r²SCAN shifted to the HSE06 gap run on KGdCuO3 (No. 12) finished: refractive index at long wavelengths = 2.08, electronic permittivity = 4.32, refractive index at 589 nm = 2.19, birefringence at long wavelengths = 0.563, birefringence at 589 nm = 0.773, onset of direct absorption at 1 per μm = 3.56 eV
r²SCAN shifted to the HSE06 gap run on CsYO2 (No. 194) finished: refractive index at long wavelengths = 1.91, electronic permittivity = 3.65, refractive index at 589 nm = 1.95, birefringence at long wavelengths = 0.042, birefringence at 589 nm = 0.041, Abbe number = 38
r²SCAN+rVV10 shifted to the HSE06 gap run on C11H11NO4S (P-1) finished: refractive index at long wavelengths = 1.80, electronic permittivity = 3.25, refractive index at 589 nm = 1.88, birefringence at long wavelengths = 0.441, birefringence at 589 nm = 0.580, Abbe number = 11
r²SCAN shifted to the HSE06 gap run on LuAlO3 (No. 167) finished: refractive index at long wavelengths = 1.95, electronic permittivity = 3.79, refractive index at 589 nm = 1.97, birefringence at long wavelengths = 0.043, birefringence at 589 nm = 0.043, Abbe number = 59; vs experiment: LuAlO3 (Pnma): refractive index 1.94 (single crystal, at 365 nm, Ce-activated)
r²SCAN shifted to the HSE06 gap run on Ca2PuO4 (Pbam) finished: refractive index at long wavelengths = 1.93, electronic permittivity = 3.74, refractive index at 589 nm = 1.97, birefringence at long wavelengths = 0.062, birefringence at 589 nm = 0.070, Abbe number = 35
r²SCAN+rVV10 shifted to the HSE06 gap run on C9H10EuN3O9 (No. 2) finished: refractive index at long wavelengths = 1.69, electronic permittivity = 2.86, refractive index at 589 nm = 1.74, birefringence at long wavelengths = 0.295, birefringence at 589 nm = 0.329, onset of direct absorption at 1 per μm = 2.51 eV
r²SCAN shifted to the HSE06 gap run on LaYV2O8 (No. 119) finished: refractive index at long wavelengths = 2.02, electronic permittivity = 4.07, refractive index at 589 nm = 2.07, birefringence at long wavelengths = 0.163, birefringence at 589 nm = 0.177, Abbe number = 28
r²SCAN shifted to the HSE06 gap run on CaAgF5 (No. 2) finished: refractive index at long wavelengths = 1.70, electronic permittivity = 2.89, refractive index at 589 nm = 1.96, birefringence at long wavelengths = 0.163, birefringence at 589 nm = 0.492, onset of direct absorption at 1 per μm = 2.19 eV
r²SCAN+rVV10 shifted to the HSE06 gap run on C4H3KN2O2S (No. 13) finished: refractive index at long wavelengths = 1.85, electronic permittivity = 3.43, refractive index at 589 nm = 1.91, birefringence at long wavelengths = 0.310, birefringence at 589 nm = 0.353, Abbe number = 18
r²SCAN+rVV10 shifted to the HSE06 gap run on C18H32MnN2O8P2 (No. 2) finished: refractive index at long wavelengths = 1.64, electronic permittivity = 2.70, refractive index at 589 nm = 1.68, birefringence at long wavelengths = 0.199, birefringence at 589 nm = 0.247, onset of direct absorption at 1 per μm = 2.43 eV
r²SCAN shifted to the HSE06 gap run on CsLi3Cl4 (No. 63) finished: refractive index at long wavelengths = 1.65, electronic permittivity = 2.71, refractive index at 589 nm = 1.66, birefringence at long wavelengths = 0.014, birefringence at 589 nm = 0.015, Abbe number = 51
r²SCAN shifted to the HSE06 gap run on LiCuPuSe3 (Cmcm) finished: refractive index at long wavelengths = 3.37, electronic permittivity = 11.4, refractive index at 589 nm = 2.31, birefringence at long wavelengths = 0.925, birefringence at 589 nm = 1.923, onset of direct absorption at 1 per μm = 0.94 eV
r²SCAN+rVV10 shifted to the HSE06 gap run on ThOI (R-3m) finished: refractive index at long wavelengths = 2.82, electronic permittivity = 7.98, refractive index at 589 nm = 2.63, birefringence at long wavelengths = 0.438, birefringence at 589 nm = 1.116, onset of direct absorption at 1 per μm = 1.27 eV
r²SCAN shifted to the HSE06 gap run on Na3B3O4(OH)4 (No. 9) finished: refractive index at long wavelengths = 1.51, electronic permittivity = 2.28, refractive index at 589 nm = 1.52, birefringence at long wavelengths = 0.033, birefringence at 589 nm = 0.034, Abbe number = 79
r²SCAN shifted to the HSE06 gap run on TiGe2O6 (C2/c) finished: refractive index at long wavelengths = 1.86, electronic permittivity = 3.47, refractive index at 589 nm = 1.90, birefringence at long wavelengths = 0.106, birefringence at 589 nm = 0.119, Abbe number = 32
r²SCAN+rVV10 shifted to the HSE06 gap run on Y3AsSe6 (Cmc21) finished: refractive index at long wavelengths = 2.95, electronic permittivity = 8.73, refractive index at 589 nm = 3.69, birefringence at long wavelengths = 0.305, birefringence at 589 nm = 0.770, onset of direct absorption at 1 per μm = 1.81 eV
r²SCAN+rVV10 shifted to the HSE06 gap run on RbTlSrCl6 (No. 163) finished: refractive index at long wavelengths = 1.70, electronic permittivity = 2.89, refractive index at 589 nm = 1.74, birefringence at long wavelengths = 0.014, birefringence at 589 nm = 0.015, Abbe number = 23
r²SCAN shifted to the HSE06 gap run on RbInF4·2H2O (No. 15) finished: refractive index at long wavelengths = 1.44, electronic permittivity = 2.07, refractive index at 589 nm = 1.44, birefringence at long wavelengths = 0.022, birefringence at 589 nm = 0.022, Abbe number = 87
r²SCAN shifted to the HSE06 gap run on LiSc5S8 (F-43m) finished: refractive index at long wavelengths = 2.42, electronic permittivity = 5.84, refractive index at 589 nm = 2.58, Abbe number = 11, onset of direct absorption at 1 per μm = 3.25 eV, computed onset above band gap = 0.48 eV
r²SCAN shifted to the HSE06 gap run on SrZr(AsO4)2 (No. 164) finished: refractive index at long wavelengths = 1.74, electronic permittivity = 3.03, refractive index at 589 nm = 1.77, birefringence at long wavelengths = 0.048, birefringence at 589 nm = 0.049, Abbe number = 45
r²SCAN shifted to the HSE06 gap run on HoMo2SbO9 (No. 15) finished: refractive index at long wavelengths = 2.05, electronic permittivity = 4.20, refractive index at 589 nm = 2.11, birefringence at long wavelengths = 0.036, birefringence at 589 nm = 0.042, Abbe number = 24
r²SCAN+rVV10 shifted to the HSE06 gap run on Ba3SrPo4 (No. 65) finished: refractive index at long wavelengths = 2.48, electronic permittivity = 6.14, refractive index at 589 nm = 2.77, birefringence at long wavelengths = 0.002, birefringence at 589 nm = 0.004, onset of direct absorption at 1 per μm = 2.55 eV
r²SCAN shifted to the HSE06 gap run on TlTaV2O8 (No. 62) finished: refractive index at long wavelengths = 2.12, electronic permittivity = 4.50, refractive index at 589 nm = 2.20, birefringence at long wavelengths = 0.035, birefringence at 589 nm = 0.034, Abbe number = 18
r²SCAN shifted to the HSE06 gap + spin-orbit coupling run on TlInPo2 (I4/mcm) finished: refractive index at long wavelengths = 4.61, electronic permittivity = 21.2, refractive index at 589 nm = 3.72, birefringence at long wavelengths = 0.318, birefringence at 589 nm = 0.375, onset of direct absorption at 1 per μm = 0.53 eV